Formula, Symmetry, expt., Method, Calculated band gap [eV]
FrHBr2, C2/m, -, DD-r2SCANH with spin-orbit coupling, 6.7
orthorhombic Al3AsSe3, Amm2, -, r2SCAN+rVV10, 1.6
elpasolite cesium lithium lanthanum chloride, -, -, r2SCAN+rVV10, 5.2
CuI, P3m1, "CuI (γ, F-43m): band gap = 3.1 eV (direct)", HSE06, 3.0